compound & case & functional & surface energy per unit area [J m-2] \\
\hline
B-divanadium pentoxide & (001)-oriented surface, O termination above O & r2SCAN & 0.39 \\